Simulation summary

## NaBeSb in P63/mmc
hybrid DFT (HSE06) results
calculated least direct gap: 2.13 eV
calculated band gap with spin-orbit coupling: 1.27 eV

## BaRh3Ga2 in P6/mmm
DFT (r2SCAN) results
shear modulus: 61 GPa
Young's modulus: 159 GPa

## Bi16Zr7SiO40 in Cm
r²SCANh results
calculated band gap: 2.64 eV

## AuGe15Te8Se8 (-311) in P1
DFT (r2SCAN) results
surface energy: 0.20 J/m²

## Ag3BiSe3 in R3c
r²SCAN+rVV10 results
volume: 24.1 Å³ per atom

## LiPd2Al in Fm-3m
DFT (r2SCAN) results
density: 7.66 g/cm³
energy above competing phases: -40 meV/atom
cohesive energy: 4.15 eV/atom
states at Fermi level: 0.42 per eV per atom

## LiZnBO3 in Cc
the study of doping limits (r²SCAN, against HSE06's band edges) results
n-type doping limit below the conduction-band bottom: 1.52 eV
p-type doping limit above the valence-band top: 1.80 eV

## calcium ferrite-type SrIn2O4, Mo-for-In substitution
r²SCAN, against HSE06's band edges results
defect's donor level, below the conduction-band bottom: 0.21 eV
defect's deepest level, from the nearer band edge: 1.55 eV

## Ti3N2 (01-12) in R-3c
r²SCAN+rVV10 results
work function: 3.20 eV

## Ba3FeTa2O9 in P-3m1
hybrid DFT (HSE06) results
calculated band gap: 2.27 eV

## ZnHfN2 in P3m1
hybrid DFT (HSE06) results
calculated least direct gap: 3.78 eV
calculated band gap with spin-orbit coupling: 3.31 eV

## Ga16Mo7SeO48 in Fmmm
r²SCANh results
net moment: 0.00 μB per atom

## CaMg3Cd12Te16 in I-43m
HSEsol results
calculated band gap with spin-orbit coupling: 1.63 eV
density: 5.30 g/cm³
energy above competing phases: 28 meV/atom

## Zn2Sn2As3P in C2
r²SCAN+rVV10 results
bulk modulus: 68 GPa

## Gd3Pd4Si4 in Immm
r²SCAN+rVV10 results
volume: 17.9 Å³ per atom

## Ru3Ir7 in C2/m
DFT (r2SCAN) results
shear modulus: 247 GPa
Young's modulus: 606 GPa

## Bi3InS6 in R3m
HSE06+D3 results
calculated least direct gap: 1.27 eV
calculated band gap with spin-orbit coupling: 0.62 eV
density: 6.51 g/cm³
energy above competing phases: 52 meV/atom

## Ag2MgSiSe4 in Pmn21
r²SCAN+rVV10 results
net moment: 0.00 μB per atom

## Ba8Rh7SbF40 in P-1, (-121) surface
DFT (r2SCAN) results
surface energy: 0.48 J/m²

## ZnTiNb2O8 in Cm
DFT (r2SCAN) results
volume: 11.2 Å³ per atom

## MnCuAl2 in I4/mmm
DFT (r2SCAN) results
density: 5.34 g/cm³
cohesive energy: 3.80 eV/atom
states at Fermi level: 0.434 per eV per atom

## Mg2MnF6 in P-31m
r²SCAN+U results
bulk modulus: 95 GPa

## CaIn2Se4 in R-3m
an optimally tuned hybrid with spin-orbit coupling results
calculated band gap: 1.34 eV

## K2Zn3Se4 in Ibam
DFT (r2SCAN) results
bulk modulus: 28 GPa